Within GAM, a neutral Pd vacancy (site 4 of 5) in Pd12Au3Sb (P4/mmm) (32-atom cell) is found to have a density of states within about 0.4 eV of the Fermi energy of 1.039 states/eV per atom. Ni₆Ti₄ScMg (I4/mmm) was studied in OFR2, where its density of states within about 0.4 eV of the Fermi energy equals 0.969 states/eV per atom. Within r2SCAN+rVV10, Re substituting for Ti in Heusler TiCo2Al (Fm-3m) (1 in 8) is found to have a density of states within about 0.4 eV of the Fermi energy of 0.324 states/eV per atom, a spin polarization P close to the Fermi level of 83.60 %, a total spin moment per cell of 11 μB and a maximum local spin moment of 1.074 μB. Within vdW-DF2, NiDySb₂ (P4/nmm) is found to have a density of states within about 0.4 eV of the Fermi energy of 1.295 states/eV per atom, a spin polarization P close to the Fermi level of -57.99 % and a maximum local spin moment of 4.470 μB. Within DFT-r2SCAN, PdFeSb₄ (P2₁/c) is found to have a density of states within about 0.4 eV of the Fermi energy of 0.593 states/eV per atom. Cu substituting for Au in A15 Ta3Au (Pm-3n) (1 in 8) was studied in DFT-HSE06, where its density of states within about 0.4 eV of the Fermi energy equals 0.825 states/eV per atom. Nb_Cr in AlMnCr (I4mm) (1 of 9 replaced) was studied in optB88-vdW, where its density of states within about 0.4 eV of the Fermi energy equals 0.660 states/eV per atom. Within vdW-DF3-opt2, Hf2Zr2SiC2 (Cmcm) is found to have a density of states within about 0.4 eV of the Fermi energy of 0.465 states/eV per atom and a formation energy referenced to the Cmcm phases of Zr₄SiC₂ and Hf₄SiC₂ of 18.89 meV/atom. V_Ir⁰ in IrBa₂O₆ (P6₃mc) (54 atoms per supercell) was studied in BLYP, where its density of states within about 0.4 eV of the Fermi energy equals 0.566 states/eV per atom. Within DFT-PBEsol, Al_Ni (next to 4 Co, 4 Ir and 4 Ni) in Ni₃Co₃IrMo (P4̄m2) (1 of 12 replaced) is found to have a density of states within about 0.4 eV of the Fermi energy of 1.285 states/eV per atom, a spin polarization P close to the Fermi level of -13.95 % and a maximum local spin moment of 0.884 μB. Within DFT-r2SCAN, Mg_La in rhombohedral CuLaO₃ (12.5% Mg-doped) (remark: doubtful) is found to have a density of states within about 0.4 eV of the Fermi energy of 0.239 states/eV per atom. Cu₄PtTa (F4̄3m) was studied in DFT-PBEsol (remark: doubtful: the average over energy may be far from the value at the Fermi level itself, and can even change the other way), where its density of states within about 0.4 eV of the Fermi energy equals 0.441 states/eV per atom. Within BEEF-vdW, Sr_In⁰ in InZnSr₆ (C2/m) (32 atoms per supercell) (remark: doubtful: the average over energy may be far from the value at the Fermi level itself, and can even change the other way) is found to have a density of states within about 0.4 eV of the Fermi energy of 1.057 states/eV per atom. Within AM05, CoNi3Mn4 (Im-3m) is found to have a density of states within about 0.4 eV of the Fermi energy of 0.672 states/eV per atom, a spin polarization P close to the Fermi level of -5.36 % and a maximum local spin moment of 3.318 μB. Within DFT-r2SCAN, Pd substituting for Cu (6-fold site) in ScCu5 (P6/mmm) (3.33% Pd) is found to have a density of states within about 0.4 eV of the Fermi energy of 0.522 states/eV per atom. Mo_Nb in 2H-niobium diselenide (P6₃/mmc) (1 of 8 replaced) was studied in DFT-HSE06, where its density of states within about 0.4 eV of the Fermi energy equals 0.522 states/eV per atom. Zr_Ca in Zn₄AuCa₂Si₃ (P4̄m2) (1 of 8 replaced) was studied in BEEF-vdW, where its density of states within about 0.4 eV of the Fermi energy equals 0.266 states/eV per atom. CuAuMg₄ (I422) was studied in DFT-r2SCAN, where its density of states within about 0.4 eV of the Fermi energy equals 0.334 states/eV per atom. Within N12, Sr_Ca in SnAg₂Ca (Pmmn) (1 of 8 replaced) is found to have a density of states within about 0.4 eV of the Fermi energy of 0.258 states/eV per atom. Within TM, ZrCoSi2 (Immm) is found to have a density of states within about 0.4 eV of the Fermi energy of 0.375 states/eV per atom. Within optB88-vdW, V₄SiSb₂ (C2/c) is found to have a density of states within about 0.4 eV of the Fermi energy of 0.869 states/eV per atom. Within HSE12s, V_Ag⁰ (next to 6 Ag and 8 Sc) in CuAg₅Sc₆ (Immm) (24 atoms per supercell) is found to have a density of states within about 0.4 eV of the Fermi energy of 0.616 states/eV per atom. Within DFT (LDA), Ti substituting for V (site 1 of 2) in V4Mo3 (R-3m) (1 in 16) is found to have a density of states within about 0.4 eV of the Fermi energy of 1.007 states/eV per atom. Ga_Pt (site 3 of 3) in AuPt₅ (P4/mmm) (1 of 20 replaced) was studied in r2SCAN+rVV10, where its density of states within about 0.4 eV of the Fermi energy equals 1.095 states/eV per atom. Within DFT-PBEsol, Seᵢ⁰ in Ti₅NaSe₈ (C2/m) (28 atoms per supercell) is found to have a density of states within about 0.4 eV of the Fermi energy of 0.614 states/eV per atom. NiCo₅PdPt₅ (Cm) was studied in DFT-PBEsol, where its density of states within about 0.4 eV of the Fermi energy equals 1.209 states/eV per atom, its spin polarization P close to the Fermi level equals -53.08 % and its maximum local spin moment equals 1.895 μB. Within TM, Ir substituting for Rh in Sr3Au2Rh2Ge4 (C2/m) (1 in 6) is found to have a density of states within about 0.4 eV of the Fermi energy of 0.454 states/eV per atom. Re substituting for Mn (next to 4 Mn and 4 Si) in Mn3Si (Fm-3m) (1 in 24) was studied in DFT-r2SCAN, where its density of states within about 0.4 eV of the Fermi energy equals 0.664 states/eV per atom, its spin polarization P close to the Fermi level equals 22.20 %, its total spin moment per cell equals 55.7 μB and its maximum local spin moment equals 2.936 μB. Vac_V⁰ (site 2 of 3) in SnV₃O₈ (P2) (24 atoms per supercell) was studied in BLYP, where its density of states within about 0.4 eV of the Fermi energy equals 0.171 states/eV per atom, its spin polarization P close to the Fermi level equals 57.19 %, its total spin moment per cell equals 1 μB and its maximum local spin moment equals 0.806 μB. Xeᵢ⁰ in Al₄Co₂Fe (I4/mmm) (28 atoms per supercell) was studied in DFT-r2SCAN (remark: doubtful), where its density of states within about 0.4 eV of the Fermi energy equals 0.418 states/eV per atom, its spin polarization P close to the Fermi level equals 1.26 %, its total spin moment per cell equals 0.118 μB and its maximum local spin moment equals 1.496 μB. Ag₇CuRh (Imm2) was studied in r2SCAN+SOC, where its density of states within about 0.4 eV of the Fermi energy equals 0.411 states/eV per atom. Pt_Pd⁰ (6-fold site) in Pd₈PtSr₃ (C2/m) (36 atoms per supercell) was studied in DFT-PBEsol, where its density of states within about 0.4 eV of the Fermi energy equals 0.638 states/eV per atom.